First-principles data

With DD-r2SCAN, we obtain for F on C's site in 3C-SiC [F-43m] (net spin 1 μB at charge +2 and 0 μB at charge +1) (remark: one vibration describes it poorly; from an extrapolated curve; such barriers missed their lab check, and real ones can be far lower) a classical h⁺ capture barrier (CCD curve crossing, q_initial = +1) of 0.03 eV. Calculations on Pt substituting for Mg in B1 MgO (N↑ − N↓ equivalent to 2 μB at q = 0 and 1 μB at q = -1) with DD-r2SCAN (remark: from an extrapolated curve; such barriers missed their lab check, and real ones can be far lower) yield a height of the crossing point above the initial-state minimum in the configuration coordinate diagram, electron capture at q = 0 of 0.17 eV. Calculations on C substituting for N next to a N-site vacancy in beta-Si3N4 (N sites with 3 Si ligands, mean bond length 1.73 Å, and 3 Si ligands, mean bond length 1.74 Å, net spin moment 0 μB when the charge is +2 and 1 μB when it is +1, metastable geometry at charge +1) with r²SCAN (remark: one charge is never the lowest (negative U); from an extrapolated curve; such barriers missed their lab check, and real ones can be far lower) yield a height of the crossing point above the initial-state minimum in the configuration coordinate diagram, electron capture at q = +2 of 0.73 eV. Calculations on an As-site vacancy next to H in an interstitial position in zinc-blende GaAs (m = 0 μB (q = 0) and 1 μB (q = -1), metastable geometry for q = 0 and -1) with HISS (remark: one charge is never the lowest (negative U); such barriers missed their lab check, and real ones can be far lower) yield a height of the crossing point above the initial-state minimum in the configuration coordinate diagram, electron capture at q = 0 of 0.03 eV. With HISS, we obtain for a Ti-site vacancy in tetragonal SrTiO3 [I4/mcm] (N↑ − N↓ equivalent to 1 μB at q = -1 and 0 μB at q = -2, higher-lying local minimum at q = -1) (remark: one charge is never the lowest (negative U); depends on the cell's size; may include a distortion of the host itself; such barriers missed their lab check, and real ones can be far lower) a height of the crossing point above the initial-state minimum in the configuration coordinate diagram, electron capture at q = -1 of 0.25 eV. Calculations on C on O's site next to interstitial H in beta-Ga2O3 [C2/m] (on the O site with 3 Ga neighbours at a mean 1.91 Å, net spin 1 μB at charge 0 and 0 μB at charge -1) with HSE (remark: one charge is never the lowest (negative U); the host also self-traps holes; from an extrapolated curve; such barriers missed their lab check, and real ones can be far lower) yield a classical h⁺ capture barrier (CCD curve crossing, q_initial = -1) of 0.52 eV. Calculations on Ti substituting for Al next to H in an interstitial position in wurtzite AlN [P63mc] (N↑ − N↓ equivalent to 1 μB at q = +1 and 0 μB at q = 0, higher-lying local minimum at q = +1) with r²SCAN (remark: one charge is never the lowest (negative U); such barriers missed their lab check, and real ones can be far lower) yield a height of the crossing point above the initial-state minimum in the configuration coordinate diagram, electron capture at q = +1 of 1.73 eV, a classical h⁺ capture barrier (CCD curve crossing, q_initial = 0) of 0.00 eV and a Marcus activation energy for hole capture by the defect in charge state 0 of 0.01 eV. With DD-r2SCAN, we obtain for a vacancy of F in CaF2 [Fm-3m] (net spin 1 μB at charge 0 and 0 μB at charge -1) (remark: such barriers missed their lab check, and real ones can be far lower) a height of the crossing point above the initial-state minimum in the configuration coordinate diagram, electron capture at q = 0 of 0.04 eV and a Marcus barrier for conduction-band electron capture by the 0 charge state of 0.03 eV. Calculations on an Y-site vacancy in cubic Y2O3 [Ia-3] (at the Y site with 6 O neighbors (average distance 2.28 Å), spin moment 1 μB in the -2 charge state and 0 μB in the -3 charge state) with HSE (remark: one charge is never the lowest (negative U); the carrier changes its orbital on the way; the host also self-traps holes; from an extrapolated curve; such barriers missed their lab check, and real ones can be far lower) yield a classical h⁺ capture barrier (CCD curve crossing, q_initial = -3) of 0.06 eV. With r²SCAN, we obtain for Ru substituting for Ga in CuAu-I ordered InGaAs2 [P-4m2] (N↑ − N↓ equivalent to 0 μB at q = +1 and 1 μB at q = 0) (remark: one charge would lose its carrier to a band; such barriers missed their lab check, and real ones can be far lower) a height of the crossing point above the initial-state minimum in the configuration coordinate diagram, electron capture at q = +1 of 0.08 eV, a Marcus barrier for conduction-band electron capture by the +1 charge state of 0.08 eV, a classical h⁺ capture barrier (CCD curve crossing, q_initial = 0) of 0.09 eV and a Marcus activation energy for hole capture by the defect in charge state 0 of 0.09 eV. With HSE, we obtain for Mg substituting for Ti in anatase TiO2 (N↑ − N↓ equivalent to 1 μB at q = -1 and 0 μB at q = -2) (remark: one charge is never the lowest (negative U); such barriers missed their lab check, and real ones can be far lower) a height of the crossing point above the initial-state minimum in the configuration coordinate diagram, electron capture at q = -1 of 0.23 eV. With r²SCAN, we obtain for Au substituting for Hf in HfZrO4 [Pc] (N↑ − N↓ equivalent to 1 μB at q = 0 and 0 μB at q = -1) (remark: from an extrapolated curve; such barriers missed their lab check, and real ones can be far lower) a height of the crossing point above the initial-state minimum in the configuration coordinate diagram, electron capture at q = 0 of 1.72 eV. Calculations on W on In's site next to Zn on Ga's site in InGaZnO4 [P2/m] (with its cations ordered, on the In site with 6 O neighbours at a mean 2.19 Å, net spin 0 μB at charge +2 and 1 μB at charge +1) with r²SCAN (remark: such barriers missed their lab check, and real ones can be far lower) yield a classical h⁺ capture barrier (CCD curve crossing, q_initial = +1) of 0.23 eV. With HISS, we obtain for O on N's site next to interstitial H in wurtzite GaN [P63mc] (net spin 1 μB at charge +1 and 0 μB at charge 0, in a metastable form at charge 0) (remark: one charge is never the lowest (negative U); the pair isn't bound at some charges; such barriers missed their lab check, and real ones can be far lower) a height of the crossing point above the initial-state minimum in the configuration coordinate diagram, electron capture at q = +1 of 0.03 eV, a Marcus barrier for conduction-band electron capture by the +1 charge state of 0.03 eV, a classical h⁺ capture barrier (CCD curve crossing, q_initial = 0) of 2.27 eV and a Marcus activation energy for hole capture by the defect in charge state 0 of 1.61 eV. Calculations on As on a lattice site next to N in an interstitial position in diamond cubic Si [Fd-3m] (N↑ − N↓ equivalent to 0 μB at q = +2 and 1 μB at q = +1) with HSE (remark: one charge is never the lowest (negative U); the pair isn't bound at some charges; such barriers missed their lab check, and real ones can be far lower) yield a classical h⁺ capture barrier (CCD curve crossing, q_initial = +1) of 0.01 eV and a Marcus activation energy for hole capture by the defect in charge state +1 of 0.02 eV. With HSE, we obtain for C substituting for O in rutile SnO2 (N↑ − N↓ equivalent to 1 μB at q = +5 and 0 μB at q = +4, higher-lying local minimum at q = +4) (remark: it has rearranged away from the named sites; one charge is never the lowest (negative U); the same atoms are lower as another defect; an unsure charge correction; such barriers missed their lab check, and real ones can be far lower) a classical h⁺ capture barrier (CCD curve crossing, q_initial = +4) of 0.02 eV. Calculations on N on O's site in cubic Sc2O3 [Ia-3] (net spin 1 μB at charge +2 and 0 μB at charge +1) with HSE (remark: such barriers missed their lab check, and real ones can be far lower) yield a height of the crossing point above the initial-state minimum in the configuration coordinate diagram, electron capture at q = +2 of 1.55 eV, a Marcus barrier for conduction-band electron capture by the +2 charge state of 1.17 eV, a classical h⁺ capture barrier (CCD curve crossing, q_initial = +1) of 0.05 eV and a Marcus activation energy for hole capture by the defect in charge state +1 of 0.05 eV. With DD-r2SCAN, we obtain for Al substituting for Hf next to Al substituting for Hf in monoclinic HfO2 [P21/c] (N↑ − N↓ equivalent to 2 μB at q = +2 and 1 μB at q = +1) (remark: the same atoms are lower as another defect; the host also self-traps holes; from an extrapolated curve; such barriers missed their lab check, and real ones can be far lower) a classical h⁺ capture barrier (CCD curve crossing, q_initial = +1) of 0.06 eV and a Marcus activation energy for hole capture by the defect in charge state +1 of 0.06 eV. Calculations on Ag substituting for In in cubic InP [F-43m] (N↑ − N↓ equivalent to 2 μB at q = 0 and 1 μB at q = -1) with HISS (remark: from an extrapolated curve; such barriers missed their lab check, and real ones can be far lower) yield a height of the crossing point above the initial-state minimum in the configuration coordinate diagram, electron capture at q = 0 of 1.61 eV and a classical h⁺ capture barrier (CCD curve crossing, q_initial = -1) of 0.17 eV. With r²SCAN, we obtain for Tc substituting for Zr in monoclinic ZrO2 (N↑ − N↓ equivalent to 1 μB at q = -4 and 0 μB at q = -5) (remark: one charge is never the lowest (negative U); such barriers missed their lab check, and real ones can be far lower) a height of the crossing point above the initial-state minimum in the configuration coordinate diagram, electron capture at q = -4 of 0.09 eV and a Marcus barrier for conduction-band electron capture by the -4 charge state of 0.09 eV. With DD-r2SCAN, we obtain for P on Ge's site next to Sb on Ge's site in diamond-cubic Ge [Fd-3m] (net spin 1 μB at charge +1 and 0 μB at charge 0) (remark: one charge is never the lowest (negative U); it has rearranged away from the named sites; the pair isn't bound at some charges; one vibration describes it poorly; such barriers missed their lab check, and real ones can be far lower) a classical h⁺ capture barrier (CCD curve crossing, q_initial = 0) of 0.08 eV. Calculations on Ni substituting for La in hexagonal La2O3 [P-3m1] (N↑ − N↓ equivalent to 2 μB at q = -1 and 1 μB at q = -2, higher-lying local minimum at q = -1) with HISS (remark: it has rearranged away from the named sites; the host also self-traps holes; such barriers missed their lab check, and real ones can be far lower) yield a classical h⁺ capture barrier (CCD curve crossing, q_initial = -2) of 1.47 eV and a Marcus activation energy for hole capture by the defect in charge state -2 of 1.29 eV. Calculations on Ge substituting for Al next to an O-site vacancy in corundum (Al2O3) (N↑ − N↓ equivalent to 1 μB at q = +2 and 0 μB at q = +1) with DD-r2SCAN (remark: one charge is never the lowest (negative U); such barriers missed their lab check, and real ones can be far lower) yield a classical h⁺ capture barrier (CCD curve crossing, q_initial = +1) of 0.31 eV and a Marcus activation energy for hole capture by the defect in charge state +1 of 0.27 eV. Calculations on Tc substituting for Si in alpha-quartz SiO2 [P3221] (N↑ − N↓ equivalent to 2 μB at q = +1 and 1 μB at q = 0) with HISS (remark: the spin is unsure; such barriers missed their lab check, and real ones can be far lower) yield a classical h⁺ capture barrier (CCD curve crossing, q_initial = 0) of 1.79 eV and a Marcus activation energy for hole capture by the defect in charge state 0 of 1.37 eV. With DD-r2SCAN, we obtain for Y substituting for Zr in tetragonal ZrSiO4 [I41/amd] (N↑ − N↓ equivalent to 1 μB at q = 0 and 0 μB at q = -1) (remark: the carrier changes its orbital on the way; from an extrapolated curve; such barriers missed their lab check, and real ones can be far lower) a classical h⁺ capture barrier (CCD curve crossing, q_initial = -1) of 0.04 eV. Calculations on Au substituting for Zn in wurtzite ZnO [P63mc] (N↑ − N↓ equivalent to 1 μB at q = 0 and 0 μB at q = -1) with HISS (remark: from an extrapolated curve; such barriers missed their lab check, and real ones can be far lower) yield a classical h⁺ capture barrier (CCD curve crossing, q_initial = -1) of 0.50 eV. With DD-r2SCAN, we obtain for B on Be's site in wurtzite BeO [P63mc] (net spin 0 μB at charge +1 and 1 μB at charge 0) (remark: one charge is never the lowest (negative U); one vibration describes it poorly; from an extrapolated curve; such barriers missed their lab check, and real ones can be far lower) a height of the crossing point above the initial-state minimum in the configuration coordinate diagram, electron capture at q = +1 of 0.27 eV, a Marcus barrier for conduction-band electron capture by the +1 charge state of 0.15 eV and a Marcus activation energy for hole capture by the defect in charge state 0 of 1.71 eV. With DD-r2SCAN, we obtain for Se substituting for O in bixbyite In2O3 [Ia-3] (N↑ − N↓ equivalent to 1 μB at q = +1 and 0 μB at q = 0) (remark: one charge is never the lowest (negative U); the host also self-traps holes; from an extrapolated curve; such barriers missed their lab check, and real ones can be far lower) a classical h⁺ capture barrier (CCD curve crossing, q_initial = 0) of 0.32 eV.